DFT results

When the short-circuited W(110)/Pca2_1-Hf0.5Zr0.5O2(001)/W(110) heterostructure (8 cation planes thick, ordered alloy, bcc W strained to fit the film, abrupt single-domain model, polarization counted from cubic fluorite, with Hf in place of all the outermost cations at its top interface, polarized away from the top interface, planes counted from the interface that the polarization points away from) is calculated with r2SCAN+rVV10 (remark: not checked against measurements), the layer-resolved density of states at E_F for cation layer 1 is 0.10 per eV per cation, the layer-resolved density of states at E_F for cation layer 2 is 0.0048 per eV per cation, the layer-resolved density of states at E_F for cation layer 3 is 0.00025 per eV per cation, the layer-resolved density of states at E_F for cation layer 4 is 1.9e-05 per eV per cation, the layer-resolved density of states at E_F for cation layer 5 is 4.8e-05 per eV per cation and the layer-resolved density of states at E_F for cation layer 6 is 0.00056 per eV per cation.
We ran r2SCAN+rVV10 on a shorted FeCAP made of (001)-oriented Pca21 Hf0.5Zr0.5O2 and (111)-oriented, titanium-terminated TiN electrodes (8 cation planes thick, ordered alloy, at +1% biaxial strain, rock-salt TiN strained to fit the film, abrupt single-domain model, polarization counted from cubic fluorite, planes counted from the interface that the polarization points away from) (remark: not checked against measurements) and found that its layer-resolved density of states at E_F for cation layer 1 is 0.21 per eV per cation, its layer-resolved density of states at E_F for cation layer 2 is 0.014 per eV per cation, its layer-resolved density of states at E_F for cation layer 3 is 0.0017 per eV per cation, its layer-resolved density of states at E_F for cation layer 4 is 0.00028 per eV per cation, its layer-resolved density of states at E_F for cation layer 5 is 0.00073 per eV per cation and its layer-resolved density of states at E_F for cation layer 6 is 0.0084 per eV per cation.
We ran r2SCAN+rVV10 on a shorted capacitor of polar (Pca21) Hf0.5Zr0.5O2 (001) on Ti-ended TiN(111) and under Nb-ended NbN(111) (8 cation planes thick, ordered alloy, rock-salt TiN and rock-salt NbN strained to fit the film, abrupt single-domain model, polarization counted from cubic fluorite, polarized away from the top interface, planes counted from the interface that the polarization points away from) (remark: not checked against measurements; an electrode reconstructed; the film became distorted at an interface) and found that its layer-resolved density of states at E_F for cation layer 1 is 0.21 per eV per cation, its layer-resolved density of states at E_F for cation layer 2 is 0.016 per eV per cation, its layer-resolved density of states at E_F for cation layer 3 is 0.0016 per eV per cation, its layer-resolved density of states at E_F for cation layer 4 is 0.00028 per eV per cation, its layer-resolved density of states at E_F for cation layer 5 is 0.0010 per eV per cation and its layer-resolved density of states at E_F for cation layer 6 is 0.013 per eV per cation.